First-principles data

compound  space group  case  functional  remark  highest spin magnetic moment among all atomic sites [Bohr magnetons]
NiP2SnSe6  C2  sheet, 1 layer  rev-vdW-DF2  -  1.114
BaTiSe2H2  Pmm2  P-on-Se substitution (6-fold site), substitution level 1/8  DFT-PBE  -  0.266
CrZrO3  Pnma  -  LAK  not the ground state  3.669
schafarzikite-type NiSb2O4  -  -  mBJ  not the ground state  1.777
GeSiO4  Cmmm  N-on-O substitution (next to 1 Ge and 2 Si), doped with 12.5% nitrogen and biaxially strained by +2% in the (001) plane (tetragonal {001})  DFT-PBEsol  doubtful  0.306
MnSnO3  R3c  -  PBE+U  not the ground state  4.527
CrMnAs2  Pmc21  -  DFT-PBEsol  -  1.890
MnZnF4  Cmmm  neutral Mn vacancy, 24-atom cell  DFT-PBE  doubtful  4.431